The reaction Si-C + HBr → Si-Br + H-C of one molecule with one Si-C bond in hydrogenated amorphous silicon carbonitride (SiCN:H) with 39% H (modelled as Si36N22C28H54) (at one 1.92 Å bond picked for a low transition state, with the attacked Si bonded to 2 N and 2 C, and the leaving C to 1 H and 3 Si at angles of 93°, 102° and 146° to the bond) was studied in r2SCAN on r2SCAN+rVV10 geometries (remark: not checked against measurements; the glass is a bond-switching model), where its ΔE(free molecule + empty glass → pre-reaction complex) equals -0.25 eV.